{"compound": "GaI5Na4", "space_group": "C2/m", "system": "(1 0 0) facet, 13.1 Å film", "method": "HSE06 hybrid DFT", "calculated electronic band gap [eV]": 3.6}
{"compound": "SrMg5In6", "space_group": "Cmmm", "system": "(010) surface, 7.1 Å film", "method": "PET-OMat-S (machine-learned potential)", "E_surf [J/m²]": 0.6}
{"compound": "HgI2", "space_group": "I4_1/amd", "system": "two-dimensional crystal, 1 layer", "method": "DFT-LDA", "electron effective mass [mₑ]": 0.42}
{"compound": "PdNi2", "space_group": "Immm", "system": "Pt substituting for Ni, 25% Pt", "method": "DFT (PBEsol)", "density of states within about 0.4 eV of the Fermi energy [states/eV per atom]": 1.485, "spin polarisation in the vicinity of the Fermi level [%]": -51.31, "total magnetization of the cell [μ_B]": 3.137, "largest local magnetic moment (spin contribution) [μ_B]": 0.789}
{"compound": "orthorhombic perovskite InLaO3", "system": "Re(In) center, 25% Re", "method": "DFT (PBEsol)", "total magnetization of the cell [μ_B]": 2}
{"compound": "MgZn2Te3", "space_group": "I-4m2", "system": "neutral Mg-on-Zn antisite, 30-atom cell", "method": "HSE06 hybrid DFT", "calculated largest eigenvalue gap in the neighborhood of the Fermi level [eV]": 2.546, "calculated energy gap between occupied and unoccupied states [eV]": 2.546}
{"compound": "CaIr2NbTi", "space_group": "I-4m2", "system": "Hf(Ca) center, 1 in 5", "method": "DFT (PBEsol)", "density of states within about 0.4 eV of the Fermi energy [states/eV per atom]": 0.656}
{"compound": "Ba3LaO4", "space_group": "C2/m", "method": "HSE06 hybrid DFT", "density of states within about 0.2 eV of the Fermi energy [states/eV per atom]": 0.209}
{"compound": "Nb3WSi2C6", "space_group": "P3m1", "system": "Hf substituting for Nb (site 1 of 3), 1 in 9", "method": "DFT (PBEsol)", "substitutional energy [eV]": -0.6}
{"compound": "BaEuFe2O5", "space_group": "P4/mmm", "system": "neutral O vacancy (site 2 of 2), 36-atom cell", "method": "r2SCAN meta-GGA", "remark": "not the ground state", "density of states within about 0.4 eV of the Fermi energy [states/eV per atom]": 0.432, "spin polarisation in the vicinity of the Fermi level [%]": 1.56, "total magnetization of the cell [μ_B]": 60.53, "largest local magnetic moment (spin contribution) [μ_B]": 6.354}
{"compound": "Sr2PtI", "system": "(010) film, about 9 Å thick (on the ordered crystal's own axes)", "method": "DFT (PBEsol)", "unit-cell parameter a [Å]": 6.248, "length of lattice vector b [Å]": 9.170, "mean distance to the closest neighbouring atom [Å]": 3.012, "geometric thickness (center to center of the outermost atoms) [Å]": 6.971}
{"compound": "MgPb3Se6Sn2", "space_group": "P3m1", "system": "neutral V(Se) center (site 5 of 6), 36-atom cell, from the pure elements", "method": "DFT-LDA", "remark": "doubtful: it includes the strain energy of another functional's geometry", "defect formation enthalpy ΔHf [eV]": 2.4}
{"compound": "Cu6Pt", "space_group": "I4/mmm", "method": "DFT (PBEsol)", "E_form [eV per atom]": 0.0}
{"compound": "Al3AsSb2", "space_group": "I-4m2", "system": "(1 0 0) facet, 6.4 Å film", "method": "HISS", "E_vac − E_CBM [eV]": 4.8}
{"compound": "Sc4RhPd2Ga", "space_group": "R-3m", "system": "(10-10) surface, 5.3 Å film", "method": "HISS", "calculated electronic band gap [eV]": 0.0}
{"compound": "Co2CrGa", "space_group": "P4/mmm", "system": "neutral V(Cr) center, 32-atom cell, from the pure elements", "method": "HSE06 hybrid DFT", "remark": "doubtful: it includes the strain energy of another functional's geometry", "defect formation enthalpy ΔHf [eV]": 1.6}
{"compound": "alpha-P4Ru", "space_group": "P2_1/c", "system": "(0 1 0) facet, 4.7 Å film", "method": "PET-MAD-S 1.6 (machine-learned potential)", "E_surf [J/m²]": 1.5}
{"compound": "K6MnTe4", "space_group": "P6_3mc", "system": "neutral V(Te) center (7-fold site), 44-atom cell, from the pure elements", "method": "r²SCAN+rVV10", "remark": "doubtful: it includes the strain energy of another functional's geometry", "defect formation enthalpy ΔHf [eV]": 4.3}
{"compound": "MgMoTi2", "space_group": "P4/mmm", "system": "(1 1 0) facet, 6.8 Å film", "method": "DFT (PBEsol)", "workfunction [eV]": 4.2}
{"compound": "AlBaCaPt", "space_group": "R3m", "system": "La(Ba) center, 1 in 7", "method": "HSEsol", "density of states within about 0.4 eV of the Fermi energy [states/eV per atom]": 0.722}
{"compound": "Ag6BaSr2", "space_group": "P6/mmm", "system": "Zn(Ag) center, 1 in 18", "method": "r2SCAN meta-GGA", "substitutional energy [eV]": 0.1}
{"compound": "Pt2ScSrZn", "space_group": "I-4m2", "system": "(1 0 0) facet, 4.2 Å film", "method": "HSE06 hybrid DFT", "remark": "doubtful: it includes the strain energy of another functional's geometry", "E_surf [J/m²]": 1.1}
{"compound": "Cu4Sc3Y", "space_group": "P4/mmm", "system": "neutral Y(Sc) center (site 1 of 3), 32-atom cell", "method": "r2SCAN meta-GGA", "mean outward displacement of first-shell atoms from the defect site [Å]": 0.085, "maximum host-atom displacement Δr_max [Å]": 0.085}
{"compound": "AgAl3La12", "space_group": "P4/mmm", "system": "neutral V(La) center (site 4 of 5), 32-atom cell", "method": "mTASK", "density of states within about 0.4 eV of the Fermi energy [states/eV per atom]": 0.958}